According to r2SCAN+rVV10//rev-vdW-DF2, the Al(CH3)2Cl* → Al(CH3)Cl* + CH3* step on a mixed Al/Rh-terminated RhAl(110) slab carrying 11.9 co-adsorbed F per nm² (supercell area of 1.01 nm²) (remark: the same calculation in rev-vdW-DF2 missed its lab check on clean surfaces' barriers; the surface itself rearranges; the layer rearranges into a higher form than its reference, and a lower one may exist; an adsorbed state may be short-lived; it may split as it lands; the layer has a lower arrangement that the search missed; the saddle has no imaginary mode on a rigid slab; may include a further rebuilding of the surface) has an activation energy (Ea) relative to the adsorbed reactant state of 0.01 eV.
According to RPBE//rev-vdW-DF2, the reaction Mo(CH2CHCH2)Cp(CO)2* → MoCp(CO)2* + CH2CHCH2* on Mo(321) (remark: an adsorbate's ring lies on the surface, and has nearly left its metal; DFT didn't follow the whole path) has an activation energy (Ea) relative to the adsorbed reactant state of 0.71 eV.
According to rev-vdW-DF2, the reaction Ir(EtCp)(cod)* → Ir(cyclo[C(CH2CH2)CHCHCHCH])(cod)* + H* on Ir(100) (cod: 1,5-cyclooctadiene) (remark: this method missed its lab check) has an activation energy (Ea) relative to the adsorbed reactant state of 0.52 eV and an ETS relative to the gas-phase reactant of -1.29 eV.
According to RPBE//rev-vdW-DF2, *Ni(PF3)3 decomposition to *Ni(PF3)2 + *PF3 over the Ni/Si-terminated (010) facet of NiSi (lattice constants b < a < c) (remark: the surface itself rearranges; may include a sideways shift of the top layer, which this method favours) has an activation energy (Ea) relative to the adsorbed reactant state of 0.68 eV.